We ran HSE06 on r²SCAN geometries on O substituting for N at the I1 intrinsic stacking fault on (0001) in hexagonal AlN in P63mc (charge state +1) (remark: not checked against measurements) and found that its dopant segregation energy at the site closest to the fault plane, taken from the side of the polar fault with the lower dopant energy, negative values meaning segregation is favored is 0.208 eV and its minimum segregation energy over sites near the planar fault, for the side of the polar fault on which the defect has the lower energy, negative if bound to the fault is 0.003 eV. We ran PBEsol on r²SCAN geometries on H interstitial at the (0001) I2 stacking fault in hexagonal InN in P63mc (charge state +1) (remark: not checked against measurements) and found that its minimum segregation energy over sites in the planar fault, for the side of the polar fault on which the defect has the lower energy, negative if bound to the fault is 0.004 eV and its minimum segregation energy over sites near the planar fault, for the side of the polar fault on which the defect has the lower energy, negative if bound to the fault is -0.014 eV. When Mn on B's site at the intrinsic stacking fault on (111) in BN in F-43m (charge -1) is calculated with HSE06 on r²SCAN geometries (remark: not checked against measurements), the dopant segregation energy at the site closest to the fault plane, taken from the side of the polar fault with the lower dopant energy, negative values meaning segregation is favored is -0.340 eV. We ran r²SCAN+rVV10 on rescaled rev-vdW-DF2 geometries on substitutional Ag at the Si site 3.0 Å below the Co/Si-terminated CoSi(100) surface (remark: the same calculation in rev-vdW-DF2 missed its lab check on pure metals; the slab may have a lower magnetic state) and found that its energy change on moving the impurity to this site from an equivalent site 4.4 Å below the surface is -0.03 eV. We ran PBEsol on r²SCAN geometries on scandium on a titanium site at an I2-type (0001) stacking fault in hexagonal Ti in P63/mmc (remark: not checked against measurements) and found that its segregation energy at the site closest to the fault plane (negative = bound) is 0.042 eV and its minimum segregation energy among sites near the fault, negative if attractive is 0.005 eV. When substitutional O solute on the P site at a coherent (111) twin boundary in cubic InP in F-43m (rotation twin, q = +1) is calculated with PBEsol on rescaled r²SCAN geometries (VASP) (remark: not checked against measurements; uncertain by about 0.005 eV from the potential step across the fault), the dopant segregation energy at the site closest to the fault plane, taken from the side of the polar fault with the lower dopant energy, negative values meaning segregation is favored is -0.033 eV. When Pt on Al's site at the antiphase boundary on (110) in RuAl in Pm-3m (with a shift of 1/2[1-11], after sliding sideways from the ideal structure) is calculated with r2SCAN (remark: not checked against measurements), the segregation energy at the site closest to the fault plane (negative = bound) is -0.512 eV. We ran PBEsol on r²SCAN geometries on Be on Ru's site at the top of the slip by 1/3[-12-10] on (10-10) in Ru in P63/mmc (remark: not checked against measurements) and found that its segregation energy at the site closest to the fault plane (negative = bound) is -0.190 eV and its minimum segregation energy among sites near the fault, negative if attractive is -0.592 eV. We ran rev-vdW-DF2 on As in place of one Si atom 0.6 Å below the Ni-terminated δ-Ni2Si(100) surface (axes b < a < c, As relaxes off the site) (remark: this method missed its lab check on pure metals) and found that its energy change on moving the impurity to this site from an equivalent site 3.5 Å below the surface is -1.27 eV. We ran PBEsol on r²SCAN geometries on Sn on Al's site at the intrinsic stacking fault on (111) in AlAs in F-43m (charge +1) (remark: not checked against measurements) and found that its dopant segregation energy at the site closest to the fault plane, taken from the side of the polar fault with the lower dopant energy, negative values meaning segregation is favored is 0.025 eV and its minimum segregation energy over sites near the planar fault, for the side of the polar fault on which the defect has the lower energy, negative if bound to the fault is 0.017 eV. When substitutional Hf solute on the Ta site at a coherent (112) twin boundary in cubic Ta in Im-3m (after shear displacement parallel to the boundary plane, starting from the ideal structure) is calculated with RPBE on r²SCAN geometries (remark: not checked against measurements), the segregation energy at the site closest to the fault plane (negative = bound) is -0.129 eV. We ran PBEsol on r²SCAN geometries on La replacing Ir at the peak of the γ-surface path for a 1/6[11-2] displacement on (111) in cubic Ir in Fm-3m (remark: not checked against measurements) and found that its segregation energy at the site closest to the fault plane (negative = bound) is -0.737 eV. We ran r2SCAN on Re replacing Au at the peak of the γ-surface path for a 1/6[11-2] displacement on (111) in cubic Au in Fm-3m (remark: not checked against measurements) and found that its segregation energy at the site closest to the fault plane (negative = bound) is 0.100 eV, its minimum segregation energy among sites near the fault, negative if attractive is 0.009 eV and its Δγ per 1% of sites (dilute random solution estimate) is 5.2 mJ/m². When As_C at the ESF on the (111) plane in cubic SiC in F-43m (charge state +1) is calculated with PBEsol on r²SCAN geometries (remark: not checked against measurements), the dopant segregation energy at the site closest to the fault plane, taken from the side of the polar fault with the lower dopant energy, negative values meaning segregation is favored is 0.072 eV and the minimum segregation energy over sites near the planar fault, for the side of the polar fault on which the defect has the lower energy, negative if bound to the fault is 0.015 eV. We ran r2SCAN on substitutional As solute on the C site at a coherent (111) twin boundary in cubic C in Fd-3m (charge state +1) (remark: not checked against measurements) and found that its segregation energy at the site closest to the fault plane (negative = bound) is -0.285 eV. We ran r2SCAN on Sb_N at the ESF on the (0001) plane in hexagonal GaN in P63mc (charge state 0) (remark: not checked against measurements) and found that its segregation energy at the site closest to the fault plane (negative = bound) is -0.109 eV, its minimum segregation energy among sites near the fault, negative if attractive is -0.139 eV and its Δγ per 1% of sites (dilute random solution estimate) is -4.7 mJ/m². When substitutional Br solute on the Te site at a coherent (111) twin boundary in cubic CdTe in F-43m (rotation twin, q = +1) is calculated with HSE06 on r²SCAN geometries (remark: not checked against measurements), the dopant segregation energy at the site closest to the fault plane, taken from the side of the polar fault with the lower dopant energy, negative values meaning segregation is favored is -0.009 eV. When interstitial F atom at an intrinsic stacking fault (ISF) on (111) in cubic Cu in Fm-3m is calculated with r2SCAN (remark: not checked against measurements), the segregation energy for the most stable site in the planar fault, with negative values meaning binding is -0.270 eV. We ran r2SCAN on substitutional Mn solute on the Ag site at a coherent (111) twin boundary in cubic Ag in Fm-3m (remark: not checked against measurements) and found that its segregation energy at the site closest to the fault plane (negative = bound) is 0.000 eV. We ran RPBE on rescaled rev-vdW-DF2 geometries on substitutional In on one Al site 1.1 Å below the Al-terminated Al3Ti(110) surface (remark: the same calculation in rev-vdW-DF2 missed its lab check on pure metals; reference state: not fully relaxed) and found that its energy change on moving the impurity to this site from an equivalent site 4.0 Å below the surface is -0.43 eV. We ran RPBE on rescaled rev-vdW-DF2 geometries on Sn substituting for one Rh atom at a depth of 1.2 Å in Rh(110) (remark: the same calculation in rev-vdW-DF2 missed its lab check on pure metals; reference state: run without spin, though it may be magnetic) and found that its energy change on moving the impurity to this site from an equivalent site 5.2 Å below the surface is -0.59 eV. When Cd_Ga at the ISF on the (111) plane in cubic GaSb in F-43m (charge state -1) is calculated with PBEsol on r²SCAN geometries (remark: not checked against measurements), the dopant segregation energy at the site closest to the fault plane, taken from the side of the polar fault with the lower dopant energy, negative values meaning segregation is favored is -0.003 eV. When germanium on an aluminum site at an antiphase domain boundary lying on (112) in cubic NiAl in Pm-3m (1/2[11-1] translation across the fault plane) is calculated with r2SCAN (remark: not checked against measurements), the segregation energy at the site closest to the fault plane (negative = bound) is -0.221 eV. We ran rev-vdW-DF2 on a single Mo-for-Co substitution 0.7 Å under the terminating Si plane of CoSi2(111) (remark: this method missed its lab check on pure metals; the thin clean slab is slightly more stable with its upper planes slid; reference state: a whole plane shifted sideways, so it may depend on the slab's size) and found that its energy change on moving the impurity to this site from an equivalent site 3.8 Å below the surface is -0.71 eV.